## amorphous phase of In-Ga-Zn-O with 10:1:1 cation stoichiometry, O atom (bonded to 3 In; 2.09 Å from the defect) at interstitial H (charge -1; as a hydroxyl; nearest metals Zn at 2.5 Å, In at 2.6 Å, In at 2.6 Å, In at 3.0 Å and In at 3.3 Å)
r²SCAN results
remark: such values missed their lab check; a learned potential made the glass; it may ionize in a larger cell; metals trap two of the electrons, and in HSE06 such forms are almost never as stable as charge +1
quadrupole coupling C_Q of ¹⁷O: 3.61 MHz
field-gradient asymmetry η: 0.48

## SiH₂N(CH₃)₂* → N(CH₃)₂* + SiH₂* on the Si-terminated HfSi(210) surface (b < c < a)
rev-vdW-DF2 results
remark: this method missed its lab check
activation barrier from the adsorbed reactant: 0.85 eV

## isolated slab with 8 metal-atom layers built from bulk ferroelectric Pca21 ZrO₂ in the (101) orientation, polarization along c, 2 F⁻ adsorbed on the positive surface and 2 O replaced by F on the negative surface per 37 Å² cell
r2SCAN+rVV10 results
remark: not checked against measurements
mean bond length of F bound to 1 cation (at the polarization's positive face): 1.92 Å
mean Bader charge of F bound to 1 cation (at the polarization's positive face): -0.71 e
mean bond length of F bound to 2 cations (at the polarization's positive face): 2.20 Å
mean Bader charge of F bound to 2 cations (at the polarization's positive face): -0.79 e
mean bond length of O bound to 3 cations (at the polarization's positive face): 2.14 Å
mean Bader charge of O bound to 3 cations (at the polarization's positive face): -1.32 e

## amorphous SiO₂ surface with an OH density of 4.1 nm⁻², etch step (*O)3SiF + HCl(g) → (*O)2SiClF + *OH (HCl breaking the Si-O back bond), four-coordinate silicon site, initial bond distances 1.58 Å to fluorine and 1.60, 1.61 and 1.63 Å to oxygen, 1.45 nm² cell
ωB97M-V//r2SCAN+rVV10 with a CCSD(T) cluster correction results
remark: r2SCAN+rVV10 missed its lab check on barriers; one patch of a glass that a learned potential made; one site of one small amorphous model; the reference surface relaxed to a lower form; the surface is metastable, as it has a lower form
activation barrier (from the adsorbed state): 1.47 eV
transition-state energy (relative to the separated reactants): 1.21 eV
reverse barrier: 1.82 eV

## monoclinic (P21/c) Hf0.5Zr0.5O2 with Sc on 6.25% of the cation sites and Ta on 6.25% of the cation sites, stress-free, one quasi-random Hf14Zr14Sc2Ta2O64 cell
r2SCAN+rVV10 results
remark: not checked against measurements
energy relative to the polar Pca21 phase: -39.6 meV per formula unit

## W (Im-3m), Sn on W's site at the top of the slip by 1/2[11-1] on (112)
PBEsol on r2SCAN geometries results
remark: not checked against measurements
segregation energy (on the site nearest the fault plane, negative if bound): -1.096 eV

## Os₃Sn₇ (Im3̄m, #229), at the r2SCAN equilibrium geometry
HSE06 + Boltzmann transport with a constant mean free path results
remark: the same calculation in r2SCAN missed its lab check
apparent carrier density from the size of the mean Hall coefficient at 295 K: 0.701 ×10²² cm⁻³
Hall mobility at 295 K per nm of mean free path: 3.74 cm²/(V s)

## amorphous In-Ga oxide (In:Ga = 1:5), hydroxyl's O at interstitial H (charge -1; with two electrons trapped on metals)
HSE06 ΔSCF on r2SCAN geometries results
remark: a learned potential made the glass; some sites include a lasting rearrangement of the glass; most sites are probably less stable than at charge +1
scatter (1σ) of the core-level O 1s binding-energy shift (over 8 sites): 0.40 eV

## monoclinic hafnium dioxide (P2₁/c, #14), interstitial iron (Feᵢ), charge 0, spin 1, about C1 symmetry, nucleus: O with 3 Hf at 2.06 to 2.11 Å, 2.41 Å from the atom with the most spin
PBEsol on HSE06 geometries results
isotropic ¹⁷O hyperfine coupling a: -13.0 MHz
axial ¹⁷O hyperfine coupling b (A∥ = a + 2b): -3.81 MHz
quadrupole coupling eQVzz/h of ¹⁷O: -1.27 MHz
net spin on the atom (in its Voronoi cell): 0.045 electrons

## diamond cubic elemental silicon, indium–sodium defect pair (In_Si–Naᵢ), charge 0, atom: Na with 9 Si at 2.54 to 2.81 Å and 1 In at 2.59 Å, part of the defect
HSE06 ΔSCF on r2SCAN geometries results
remark: such values missed their lab check, which had only other elements; one k-point can split like atoms by about 0.3 eV
core-level Na 1s binding-energy shift (relative to interstitial Na at charge +1): -0.48 eV

## InGaZnO₄ in the amorphous state, O atom (bonded to 2 In and 2 Zn; 2.75 Å from the defect) at an O vacancy holding one H (charge +1; as H on metal; the missing O was bonded to 1 In, 2 Ga and 1 Zn; nearest metals Zn at 2.0 Å, Ga at 2.2 Å, In at 2.3 Å, Zn at 3.3 Å and Ga at 3.4 Å)
HSE06 on r2SCAN geometries results
remark: such values missed their lab check; a learned potential made the glass; includes a lasting rearrangement of the glass
quadrupole coupling C_Q of ¹⁷O: -2.74 MHz

## clean Cu(111), reaction Hf(MeCp)2Me(OMe) → Hf(MeCp)2(OMe)* + Me* (Hf(MeCp)2Me(OMe) = methoxo(methyl)bis(methylcyclopentadienyl)hafnium) at a full inhibitor layer of pyridine (bound by pyridine → C5H4N* + ½ H2; 4.7 per nm²), less one molecule per cell,, lateral cell area: 1.48 nm²
optB88-vdW//r2SCAN+rVV10 results
remark: not checked against measurements; a product has no bond to the surface, and might desorb
reaction energy (from the separated reactants to the adsorbed products): 0.33 eV